Task: estimate the DFT-HSE06 result for SrPdH6 (space group R-3m).
Answer: calculated bandgap 2.77 eV

Task: estimate the GW (G₀W₀@PBEsol) result for V2AuAl (space group I4/mmm).
Answer: calculated bandgap 0.00 eV

Task: estimate the DFT-HSE06 result for Ge5STe4 (space group R-3m).
Answer: calculated bandgap 0.44 eV

Task: estimate the non-SCC DFTB+LJ (tight binding) result for C28H18N6 (space group No. 2) (pressure: 1.5 GPa).
Answer: calculated bandgap 0.63 eV

Q: What does DFT-HSE06 give for ordered AuInS1.5Te0.5 (space group No. 5)?
A: The calculated bandgap is 1.61 eV.

Task: estimate the DFT-r2SCAN result for Ga2TaSbO8 (space group No. 65) (pressure: 6 GPa).
Answer: calculated bandgap 2.37 eV

Q: What does DD-RSH-CAM give for MgHgS2 (space group Pmc21)?
A: The calculated bandgap is 2.62 eV.

Task: estimate the DFT-HSE06 result for Sc3SnO2 (space group No. 194) (with the lattice vectors of Sc3SnN2).
Answer: calculated bandgap 0.00 eV

Q: What does DD-RSH-CAM give for C2H6Hg (space group No. 14)?
A: The calculated bandgap is 6.55 eV.

Q: What does PBE0 give for Cs2RbTl3I6 (space group No. 12) (-2.4% (001) biaxial strain)?
A: The calculated bandgap is 4.60 eV.

Task: estimate the DFT-HSE06 result for Mg3Y2Lu2Co2 (space group C2/m) (C2/m order with 75% unlike pairs).
Answer: calculated bandgap 0.00 eV

Task: estimate the RS-DDH result for C2N2Te2 (space group No. 19) (pressure: 1 GPa).
Answer: calculated bandgap 3.60 eV

Task: estimate the DFT-PBEsol result for ordered Mg0.5Hg0.5Se (space group No. 12).
Answer: calculated bandgap 0.00 eV

Task: estimate the PBEsol+DMFT result for Fe6C3N2 (space group No. 166) (pressure: 4 GPa).
Answer: calculated bandgap 0.00 eV

Q: What does DFT-r2SCAN give for AgCuAl3 (space group No. 44) (with the lattice vectors of NiCuAl3)?
A: The calculated bandgap is 0.00 eV.

Task: estimate the TASK result for ZrTi2NbN4 (space group No. 160).
Answer: calculated bandgap 0.00 eV